KAg2Sb2 [C2/m]; r2SCAN+rVV10; calculated band gap including spin-orbit coupling: 0.00 eV
MnRh3Ga4 [P4/mmm]; r2SCAN; electron occupation of the 3d subshell per manganese atom: 5.8; centroid of the occupied Mn 3d PDOS (EF = 0): -2.49 eV; electron occupation of the 4d subshell per rhodium atom: 8.4; centroid of the occupied Rh 4d PDOS (EF = 0): -3.06 eV; electron occupation of the 4s subshell per gallium atom: 1.0; centroid of the occupied Ga 4s PDOS (EF = 0): -7.89 eV